Computed values

SOGGA gives a (100)-oriented surface of ClCsO₂ (Cmcm) (16.2 Å film) an ionization energy of 4.57 eV.
PBEsol gives a (010)-oriented surface of Cd₃Se₂Te (Cc) (3.8 Å film) an ionization energy of 5.51 eV.
r2SCAN+D4 gives the (100) surface of GaAlNAs (Pmn21) (5.2 Å film) an ionization energy of 5.27 eV.
r2SCAN predicts that the (11-20) surface of YScCu2O4 (P-3m1) (5.0 Å film) has an ionization energy of 3.94 eV.
r2SCAN gives the (010) surface of InGaAl2P2Sb2 (Cm) (10.4 Å film) an ionization energy of 4.82 eV.
HSE06 predicts that a (010)-oriented surface of La₂O₆ScY (P2₁/c) (8.9 Å film) has an ionization energy of 6.29 eV.
BEEF-vdW predicts that Sb_S (site 1 of 2) in a sheet of Br₂S₂Zr (25% Sb) (remark: doubtful) has an ionization energy of 5.74 eV.
mTASK gives a (11-20)-oriented surface of Cl₆KRb₂Rh (P-3m1) (10.5 Å film) an ionization energy of 5.75 eV.
MGGAC predicts that the (010) surface of Mg3Se2Te (Cc) (19.4 Å film) has an ionization energy of 6.70 eV.
PBEsol gives a (11-20)-oriented surface of Br₆Hg₂KNa (R-3) (10.7 Å film) an ionization energy of 6.83 eV.
PBEsol predicts that a (110)-oriented surface of cubic AsB (11.8 Å film) has an ionization energy of 5.12 eV.
LDA predicts that a (001)-oriented surface of tetragonal BaMoO₄ (6.3 Å film) has an ionization energy of 6.73 eV.
mTASK predicts that the (010) surface of InAl2P2Sb (Imm2) (12.4 Å film) has an ionization energy of 4.48 eV.
TM predicts that a (10-10)-oriented surface of F₂HLi (R-3m) (5.2 Å film) has an ionization energy of 8.39 eV.
r2SCAN gives a (11-20)-oriented surface of Al₄As₄SeZn (R3m) (8.0 Å film) an ionization energy of 5.67 eV.
vdW-DF-C09 gives the (110) surface of AgBSe2 (I-42d) (10.0 Å film) an ionization energy of 5.49 eV.
PBEsol predicts that a (010)-oriented surface of CdPb₂SSe₂ (Imm2) (8.9 Å film) has an ionization energy of 4.42 eV.
LDA predicts that a (100)-oriented surface of Al₃Ga₂P₅ (C2) (17.3 Å film) has an ionization energy of 5.35 eV.
r2SCAN+D4+SOC gives a sheet of H2HgNCl (Pmma) (2 layers) an ionization energy of 8.03 eV.
HISS gives a (010)-oriented surface of Ag₂Se₂SnTe (Cmc2₁) (11.3 Å film) an ionization energy of 6.06 eV.
HISS+SOC gives a (100)-oriented surface of Li₃NbO₄ (I4/mmm) (8.2 Å film) an ionization energy of 7.83 eV.
MGGAC gives the (100) surface of CsAgCl2 (P4/nmm) (9.9 Å film) an ionization energy of 5.72 eV.
r2SCAN predicts that a (110)-oriented surface of CdS₂Zn (Pmn2₁) (6.8 Å film) has an ionization energy of 6.21 eV.
OFR2 predicts that a (11-20)-oriented surface of BaNiO₃ (P6₃mc) (11.2 Å film) has an ionization energy of 4.67 eV.
HSE12s gives the (100) surface of Cd3Zn2S5 (Imm2) (4.0 Å film) an ionization energy of 6.75 eV.
HSE12 gives a (010)-oriented surface of AlBa₂PSi (P2₁/m) (17.3 Å film) an ionization energy of 3.22 eV.
r2SCAN+D3(BJ) predicts that a (100)-oriented surface of Al₄AsGaP₄ (Imm2) (3.9 Å film) has an ionization energy of 6.15 eV.
PBEsol predicts that a (100)-oriented surface of CsGaHg₂Se₄ (I222) (13.3 Å film) has an ionization energy of 5.24 eV.
HSEsol predicts that a (11-20) film of Rb4BeP2 (about 9 Å thick (on the ordered crystal's own axes), with Sn for the outermost Be) has an ionization energy of 2.93 eV.
HSE06 predicts that a (110)-oriented surface of Fr₄HfTe₄ (I-42m) (16.4 Å film) has an ionization energy of 4.31 eV.
r2SCAN predicts that a (100)-oriented surface of CdKO₂Rb (I4mm) (8.0 Å film) has an ionization energy of 2.94 eV.
r2SCAN predicts that a (11-20)-oriented surface of AuBa₂IO₂ (R-3m) (6.5 Å film) has an ionization energy of 3.82 eV.